WSSe homobilayer with atomic sequence Se-W-S-S-W-Se from the bottom, on the sliding pathway from AbA BcB to AbA CaC, 1 GPa pressure applied perpendicular to the layers, first letter is the lowest site, anion sites in capitals by HSE06-D3(BJ) on r2SCAN+rVV10 geometries (remark: not checked against measurements) => electrostatic potential step change (top − bottom, in vacuum) 147.4 mV, out-of-plane 2D switchable polarisation (magnitude of ΔP_z/2) 0.653 pC/m
a bilayer of MoSiGeN4 (N-Si-N-Mo-N-Ge-N from the bottom) on MoSi2N4 sliding from AbBcBbA BaAcAaB to AbBcBbA CbBaBbC stacking, sites lettered from the bottom, anions in capitals, strained to a common lattice by HSE06-D3(BJ) on r2SCAN+rVV10 geometries (remark: not checked against measurements) => electrostatic potential step change (top − bottom, in vacuum) -0.8 mV, out-of-plane 2D switchable polarisation (magnitude of ΔP_z/2) 0.003 pC/m
antiparallel-stacked MgCl₂ bilayer (interlayer sliding, AbC AcB → AbC BaC), stacking order: bottom → top, anions: uppercase by r2SCAN+rVV10 (remark: not checked against measurements) => electrostatic potential step change (top − bottom, in vacuum) 19.9 mV, out-of-plane 2D switchable polarisation (magnitude of ΔP_z/2) 0.088 pC/m, binding energy per area between adjacent layers 10.94 meV/Å², interlayer sliding barrier 9.72 meV per unit cell, sliding energy barrier per unit area 0.860 meV/Å², theoretical shear strength for interlayer slip 209 MPa
parallel bilayer of H-WTe2 on SnS2 sliding from AbC AbA to AbC BcB stacking, site order bottom to top, uppercase = anion, coherently strained layers by HSE06-D3(BJ) on r2SCAN+rVV10 geometries (remark: not checked against measurements; rough at this method's coarser settings) => electrostatic potential step change (top − bottom, in vacuum) 37.9 mV, out-of-plane 2D switchable polarisation (magnitude of ΔP_z/2) 0.168 pC/m
two α-In₂Se₃-type In₂S₃ layers, the upper one fourfold side up and the lower one fourfold side down, sliding from AbBcA BaCcB to AbBcA CbAaC stacking, with +4% biaxial strain applied, stacking notation starts at the bottom, capitals mark anions by HSE06-D3(BJ) on r2SCAN+rVV10 geometries (remark: not checked against measurements) => electrostatic potential step change (top − bottom, in vacuum) 78.6 mV, out-of-plane 2D switchable polarisation (magnitude of ΔP_z/2) 0.348 pC/m